Q: What does r2SCAN give for the (110) surface of MgZrMo3O12 (Pna21)?
A: The E_ads(H) on an anion is 0.00 eV.

Q: What does RPBE give for As2 La1 Pd4 (P42/mnm) (remark: −0.50 eV on another face)?
A: The E_ads(O) from RPBE is 0.04 eV.